Calculated properties

Q: What does HISS give for Mg substituting for Al near the a-Al₂O₃/a-InGa₃Zn₂O₈ interface (0.0 Å deep in the a-InGa₃Zn₂O₈ layer measured from interface 1, bonded to 5 O) (remark: one site in one model; a metastable level in HSE06; the same calculation in HSE06 missed its lab check)?
A: The transition level above valence band of amorphous InGa3Zn2O8 (0/-1) is 1.16 eV.

Task: estimate the r2SCAN result for N substituting for O near the a-HfO₂/a-InGa₃Zn₂O₈ interface (5.5 Å deep in the a-HfO₂ layer measured from interface 1, bonded to 4 Hf) (remark: one site in one model; a metastable level in HSE06; includes a wider rearrangement of the stack; the same calculation in HSE06 missed its lab check).
Answer: transition level above valence band of amorphous InGa3Zn2O8 (+3/+2) 1.26 eV and transition level above valence band of amorphous InGa3Zn2O8 (+1/0) 1.46 eV